DFT results

When Hg5S2Se2Te (space group Imm2) (+1.5% shear strain between [010] and [100]) is calculated with PBEsol, the avg. NN distance rNN is 2.629 Å, the shortest Hg nearest-neighbour distance is 2.570 Å and the longest Hg–neighbour distance in the first coordination sphere is 2.787 Å.
We ran PBEsol on CaCu5-type Co5Y ((0001) biaxial strain, ε∥ = +2.25%, ε⊥ = 0) and found that its avg. NN distance rNN is 2.489 Å, its shortest Y nearest-neighbour distance is 2.856 Å and its longest Y–neighbour distance in the first coordination sphere is 3.149 Å.
We ran PBEsol on In4AlGaAs4Sb2 (space group P3m1) (-2.4% uniaxial strain along [1-100], other dimensions held) and found that its avg. NN distance rNN is 2.558 Å, its shortest In nearest-neighbour distance is 2.613 Å and its longest In–neighbour distance in the first coordination sphere is 2.809 Å.
When PdPt3Si4 (space group Pm) (constrained to the PdNi3Si4 lattice) is calculated with PBE, the avg. NN distance rNN is 2.365 Å and the ⟨dNN⟩ (Pt site, 10-fold coordination) is 2.550 Å.
We ran PBE on Sr2HfSnO6 (space group I4/m) (-3% uniaxial strain along [110], other dimensions held) and found that its avg. NN distance rNN is 2.161 Å, its shortest Sr nearest-neighbour distance is 2.597 Å and its longest Sr–neighbour distance in the first coordination sphere is 2.842 Å.
We ran PBE on MoNbRu4Ti2 (space group Pmmm) ((100) biaxial strain, ε∥ = -3.6%, ε⊥ = 0) and found that its avg. NN distance rNN is 2.596 Å, its shortest Nb nearest-neighbour distance is 2.694 Å and its longest Nb–neighbour distance in the first coordination sphere is 3.135 Å.
When Hf2N4TiZr (space group C2/m) (strained +4.5% in shear between [001] and [010]) is calculated with r²SCAN, the avg. NN distance rNN is 2.193 Å, the shortest Zr nearest-neighbour distance is 2.242 Å and the longest Zr–neighbour distance in the first coordination sphere is 2.303 Å.
When a 2D form of HfSSe (in-plane εxx = εyy = +2.4%) is calculated with PBEsol, the avg. NN distance rNN is 2.596 Å, the geometric thickness (center to center of the outermost atoms) is 2.931 Å, the shortest Hf nearest-neighbour distance is 2.552 Å and the longest Hf–neighbour distance in the first coordination sphere is 2.684 Å.
We ran PBEsol on monoclinic O2W (constrained to the HfO2 lattice) and found that its avg. NN distance rNN is 2.075 Å and its ⟨dNN⟩ (W site, 7-fold coordination) is 2.134 Å.
We ran PBEsol on ScGaAl2N4 (space group Pm) (+2.25% uniaxial strain along [010], other dimensions held) and found that its avg. NN distance rNN is 1.929 Å, its shortest Sc nearest-neighbour distance is 2.036 Å and its longest Sc–neighbour distance in the first coordination sphere is 2.139 Å.
When ZnGeN2 (space group P21/c) (+1.5% biaxial strain in the (001) plane, other dimensions held) is calculated with PBEsol, the avg. NN distance rNN is 1.913 Å, the shortest Zn nearest-neighbour distance is 1.998 Å and the longest Zn–neighbour distance in the first coordination sphere is 2.093 Å.
When C3Ta2Ti (space group C2/m) (-4.5% axial strain along [100] at fixed cross-section) is calculated with PBEsol, the avg. NN distance rNN is 2.091 Å, the shortest C nearest-neighbour distance is 2.062 Å and the longest C–neighbour distance in the first coordination sphere is 2.224 Å.
We ran PBEsol on As2Sc2Se2Zr (space group Pmmm) ((010) biaxial strain, ε∥ = +4.5%, ε⊥ = 0) and found that its avg. NN distance rNN is 2.692 Å, its shortest Se nearest-neighbour distance is 2.676 Å and its longest Se–neighbour distance in the first coordination sphere is 2.803 Å.
When IrAgCd4Al2 (space group R3m) (on the lattice of IrAgCd4In2) is calculated with PBEsol, the avg. NN distance rNN is 2.778 Å and the ⟨dNN⟩ (Al site, 14-fold coordination) is 3.121 Å.
When HfZr2S6 (space group P-3m1) (-4.5% biaxial strain in the (0001) plane, other dimensions held) is calculated with PBEsol, the avg. NN distance rNN is 2.517 Å, the shortest Zr nearest-neighbour distance is 2.519 Å and the longest Zr–neighbour distance in the first coordination sphere is 2.615 Å.
We ran PBEsol on Ga5InN6 (space group Cm) ((001) biaxial strain, ε∥ = +1%, ε⊥ = 0) and found that its avg. NN distance rNN is 1.967 Å, its shortest N nearest-neighbour distance is 1.926 Å and its longest N–neighbour distance in the first coordination sphere is 2.142 Å.
We ran PBE on ceria (CeO2) (+2% axial strain along [110] at fixed cross-section) and found that its avg. NN distance rNN is 2.369 Å, its shortest O nearest-neighbour distance is 2.369 Å and its longest O–neighbour distance in the first coordination sphere is 2.400 Å.
We ran r²SCAN on Cd3ZnPbSeTe4 (space group C222) (on the lattice of Cd3ZnHgSeTe4) and found that its avg. NN distance rNN is 2.686 Å and its ⟨dNN⟩ (Pb site, 4-fold coordination) is 3.030 Å.
When MoWSb2 (space group P-3m1) (on the lattice of CrWSb2) is calculated with PBE, the avg. NN distance rNN is 2.763 Å and the ⟨dNN⟩ (Mo site, 8-fold coordination) is 2.818 Å.
When In3AlPSb3 (space group Pmm2) (on the lattice of In3AlAsSb3) is calculated with PBE, the avg. NN distance rNN is 2.743 Å and the ⟨dNN⟩ (P site, 4-fold coordination) is 2.677 Å.
When In2Li3 (space group R-3m) is calculated with r²SCAN (remark: doubtful), the avg. NN distance rNN is 2.832 Å.
We ran PBEsol on GaInO3 (space group R-3) (+1.6% axial strain along [0001] at fixed cross-section) and found that its avg. NN distance rNN is 1.995 Å, its shortest Ga nearest-neighbour distance is 1.967 Å and its longest Ga–neighbour distance in the first coordination sphere is 2.075 Å.
When cubic Laves phase Al2Lu (space group Fd-3m) ((001) biaxial strain, ε∥ = +1.5%, ε⊥ = 0) is calculated with PBE, the avg. NN distance rNN is 2.918 Å, the shortest Lu nearest-neighbour distance is 3.225 Å and the longest Lu–neighbour distance in the first coordination sphere is 3.393 Å.
We ran PBEsol on Cs2CdS2O6 (space group R-3m) (on the lattice of Cs2CdSe2O6) and found that its avg. NN distance rNN is 1.925 Å and its ⟨dNN⟩ (S site, 3-fold coordination) is 1.555 Å.
We ran PBE+D3(BJ) on HfTi4Se10 (space group P-3m1) (+1.6% biaxial strain in the (0001) plane, other dimensions held) and found that its avg. NN distance rNN is 2.582 Å, its shortest Ti nearest-neighbour distance is 2.565 Å and its longest Ti–neighbour distance in the first coordination sphere is 2.567 Å.
We ran PBEsol on WTiAl10 (space group P312) (-3% uniaxial strain along [0001], other dimensions held) and found that its avg. NN distance rNN is 2.707 Å, its shortest Al nearest-neighbour distance is 2.696 Å and its longest Al–neighbour distance in the first coordination sphere is 2.867 Å.
When In3Al3N5P (space group P3m1) (+2.4% biaxial strain in the (0001) plane, other dimensions held) is calculated with r²SCAN, the avg. NN distance rNN is 2.029 Å, the shortest P nearest-neighbour distance is 2.433 Å and the longest P–neighbour distance in the first coordination sphere is 2.597 Å.
We ran PBEsol on NPY2 (space group R-3m) (+1.6% axial strain along [1-100] at fixed cross-section) and found that its avg. NN distance rNN is 2.563 Å, its shortest Y nearest-neighbour distance is 2.502 Å and its longest Y–neighbour distance in the first coordination sphere is 2.748 Å.
When Ba2O6SnTi (space group P4/mmm) ((001) biaxial strain, ε∥ = -1.5%, ε⊥ = 0) is calculated with PBEsol, the avg. NN distance rNN is 2.147 Å, the shortest Sn nearest-neighbour distance is 2.003 Å and the longest Sn–neighbour distance in the first coordination sphere is 2.101 Å.
We ran PBE on GeSi2 (space group C2/m) (+3% uniaxial strain along [100], other dimensions held) and found that its avg. NN distance rNN is 2.406 Å, its shortest Si nearest-neighbour distance is 2.369 Å and its longest Si–neighbour distance in the first coordination sphere is 2.479 Å.
We ran PBE on Ge3Ir2Pt2Si (space group Pm) (constrained to the Pt2Ni2SiGe3 lattice) and found that its avg. NN distance rNN is 2.439 Å and its ⟨dNN⟩ (Ir site, 10-fold coordination) is 2.671 Å.
When MgZnCd2O4 (space group Cmc21) (-3.6% biaxial strain in the (010) plane, other dimensions held) is calculated with r²SCAN, the avg. NN distance rNN is 1.976 Å, the shortest O nearest-neighbour distance is 1.902 Å and the longest O–neighbour distance in the first coordination sphere is 2.197 Å.